DFT results

Crystal, Symmetry, Case, Method, Result
La₂CuSn₆(010), "Amm2, no. 38", d_slab = 4.5 Å, HISS, workfunction 4.40 eV
NiBiTe(112̄0), "P3m1, no. 156", d_slab = 16.0 Å, DFT-PBEsol, surface energy 0.78 J m-2
AgAlS₂, "P3m1, no. 156", "chromium-for-silver substitution, 1 in every 9 substituted", PET-OMat-S (machine-learned potential), ΔE_sub 0.49 eV
RhPt5, P4/mmm, "Pd substituting for Pt (site 3 of 3), 1 in 45", DFT-HSE06, ΔE_sub 0.06 eV
MgCd₂Zn₄S₇, "Cm, no. 8", "arsenic-for-sulfur substitution (site 6 of 7), 1 in every 14 substituted", DFT-r2SCAN, length of lattice vector a 28.45 Å; length of lattice vector b 3.869 Å; c 5.635 Å; average distance from the dopant site to its 4 nearest neighbors 2.544 Å; atomic volume change ΔΩ/Ω0 0.899 %
Ru₃Co₄Ge₂Si₂, "P3m1, no. 156", "iron-for-ruthenium substitution (7-fold site), 1 in every 9 substituted", DFT-r2SCAN, length of lattice vector a 3.941 Å; c 10.54 Å; average distance from the dopant site to its 7 nearest neighbors 2.407 Å; atomic volume change ΔΩ/Ω0 -0.560 %
Ni₆In₂SnSb, "P6̄m2, no. 187", -, DFT-PBEsol, min. optical phonon freq. at Γ (imag. as negative) 66.23 cm^-1
Ag₂HgSnS₂Se₂, "Fmm2, no. 42", -, DFT-r2SCAN, length of lattice vector a 8.228 Å; length of lattice vector b 8.461 Å; c 12.13 Å
Ru2Ni5Ge2Si2, P3m1, -, TPSS, DOS within ~0.4 eV of EF 0.581 states/eV per atom
Ti₂FeIr₂PdAl₂, "P4̄m2, no. 115", -, r2SCAN+rVV10, DOS within ~0.4 eV of EF 0.440 states/eV per atom; degree of spin polarisation around EF 23.35 %; largest single-site spin moment (m_max) 1.625 μB
Fe5B2Si, I4/mcm, "Ni substituting for Fe (3-fold site), 1 in 20", DFT-r2SCAN, length of lattice vector a 5.539 Å; c 10.24 Å; average distance from the dopant site to its 3 nearest neighbors 2.143 Å; atomic volume change ΔΩ/Ω0 -0.279 %
Pd8AuSn6, R-3, "(0001) surface, 10.9 Å film", PET-OMat-S (machine-learned potential), surface energy 0.48 J m-2